Crystal & Symmetry & Case & Theory & Remark & Result \\
\hline
hafnium dioxide (HfO2) & Pca21 & tungsten substitutional on hafnium, charge -2, spin 1, about C1 symmetry, nucleus: Hf with 7 O at 2.08 to 2.27 Å, 3.78 Å from the atom with the most spin & r2SCAN on HSE06 geometries & hardly checked against measurements for such a metal; this charge is never the stable one; the electron may be partly the host's own; the isotropic part lacks core polarization & isotropic hyperfine coupling constant of ¹⁷⁷Hf 5.79 MHz; ¹⁷⁷Hf dipolar HFC A_dip (A∥ = A_iso + 2A_dip) 0.38 MHz \\
a-Ga-Zn-O (cation ratio Ga:Zn = 1:1) & - & Ga atom (bonded to 5 O at 1.86 to 2.04 Å), undefected host, quenched structure no. 7 & r2SCAN with semicore states & such values missed their lab check; a learned potential made the glass & quadrupole interaction constant C_Q of the ⁷¹Ga nucleus -12.9 MHz \\
single F-for-O substitution in an amorphous InGaZnO4 model obtained by cooling at 3 K ps⁻¹ & - & original O-site coordination: Ga, Zn and In at 1.82, 1.91 and 2.07 Å, respectively & HISS & a learned potential made the glass; not checked against measurements; one site in one model; one of its charges may have a lower form; the ion has left its site, so it's more like an interstitial near a neutral vacancy; includes a lasting rearrangement of the glass & (+1/-1) CTL below the CBM -0.26 eV \\
AlH2Cl adsorbed on Al-terminated D023-ZrAl3(110) & - & - & detailed balance with unit sticking on r2SCAN+rVV10//rev-vdW-DF2 & the same calculation in rev-vdW-DF2 missed its lab check on binding energies & log10(k_des/s⁻¹) at 200 °C -7.8; log10(k_des/s⁻¹) at 300 °C -3.5; log10(k_des/s⁻¹) at 400 °C -0.6 \\
the reaction CH2CH* + O* → CH2C* + OH* on Rh(100) & - & - & harmonic transition-state theory on optB88-vdW//rev-vdW-DF2 & the same calculation in rev-vdW-DF2 missed its lab check on barriers & log10 of the forward rate constant in s⁻¹ at 200 °C, per site at unit coverages 3.6; log10 of the forward rate constant in s⁻¹ at 300 °C, per site at unit coverages 5.2; log10 of the forward rate constant in s⁻¹ at 400 °C, per site at unit coverages 6.4; log10 of the backward rate constant in site⁻¹ s⁻¹ at 300 °C and unit coverages 2.2 \\
interstitial O atom in the vicinity of the a-HfO2/a-Al2O3 interface & - & 1.9 Å into the amorphous Al2O3 from interface 1, bonded to 1 Al + 2 Hf at charge +2, bonded to 2 Al + 1 Hf at charge -2, Fermi level at the VBM of amorphous HfO2, against O2 molecules & hybrid DFT (HSE06) & one site in one model; the defect moves or rebonds away from this site; its depth differs with its charge; not checked against measurements & formation energy (q = -1) 3.46 eV \\
one He guest atom on free-standing monolayer 1H-MoS2 in which one S of the top face is swapped for O & - & - & transition-state theory on RPBE-D3(0) on r2SCAN+rVV10 geometries & not checked against measurements; rough, by a factor of ten or more; no tunnelling & decadic logarithm of the sheet penetration rate (s⁻¹ per opening, from free gas at 1 bar, 25 °C) -90.4; decadic logarithm of the sheet penetration rate (s⁻¹ per opening, from free gas at 1 bar, 400 °C) -36.3 \\
amorphous SiO2 with 1.4 free OH per nm² & - & recoil ejection of Si(OH) from the surface, kick along the outward normal to the group Si(OH) as a whole, which has 3 Si-O bonds to the surface and whose Si lies 1.05 Å below the highest atom, 1.45 nm² cell at 0 K, one trajectory after a recoil of 20.29 eV, the departing fragment being the kicked atoms with any ligands that hung on them, less any that have broken away & r2SCAN molecular dynamics & a learned potential made the glass & backward pull on the departing fragment at 5.77 fs 6.34 eV/Å; backward pull on the departing fragment at 11.57 fs 8.19 eV/Å; backward pull on the departing fragment at 18.46 fs 8.71 eV/Å; backward pull on the departing fragment at 27.92 fs 8.58 eV/Å; backward pull on the departing fragment at 39.55 fs 2.50 eV/Å; backward pull on the departing fragment at 57.46 fs 4.88 eV/Å \\
diffusion of the pair of substitutional Mg and a vacancy on Si sites in bulk C11b WSi2 & - & - & RPBE & not checked against measurements & E_mig 0.78 eV \\
a-In-Zn-O (cation ratio In:Zn = 2:1) & - & O atom (bonded to 3 In and 1 Zn; 2.73 Å from the defect) at an O vacancy holding one H (charge -1; as H on metal; the missing O was bonded to 3 In; nearest metals In at 1.8 Å, In at 2.1 Å, In at 2.7 Å, In at 3.5 Å and In at 3.6 Å) & DFT (r2SCAN) & not checked against measurements; a learned potential made the glass; it may ionize in a larger cell; metals trap two of the electrons, and in HSE06 such forms are almost never as stable as charge +1; without the cell's charged background, about 0.2 eV higher per unit of positive charge; with the core hole its sign may differ & O 1s XPS binding energy shift (initial-state approximation) referenced to the mean of all O sites in the defect-free film -0.10 eV; initial-state contribution to the O 1s binding energy shift, referenced to the same atom with no defect present 0.02 eV \\
Ir(111) surface with a (2×2) overlayer of O in fcc hollows at 0.25 ML coverage & - & band of the skeletal bend at CH bonded to two C and Ru (mixed with the antisymmetric Ru-C stretch of CH bonded to two C and Ru; skeletal bend at C bonded to two C, Ir and Ru; the lower in wavenumber of 2 such; 4 modes per cell) at the reacting site after the step RuCp2 → C10H9Ru* + H* (RuCp2 dissociates at a C-H bond of a ring), 1.0 nm² per periodic cell & rev-vdW-DF2 & such values missed their lab check in r2SCAN+rVV10; the product may have lower forms & intensity-weighted ⟨ν̃_harm⟩ 568 cm⁻¹ \\
dangling bond of Si3≡Si• type near the Si(001)/HfO2 interface & - & 0.6 Å into the Si from interface 1, the upper (001) face of Si against HfO2, total charge 0, reaction: Si-H + H′2 → Si-H′ + HH′ & DFT (r2SCAN) & one path at one site in one model; an end point may not be fully relaxed; more than one step, with one saddle converged; the same calculation in HSE06 missed its lab check & ETS − [E(neutral passivated site) + E(H2, gas)] 2.49 eV \\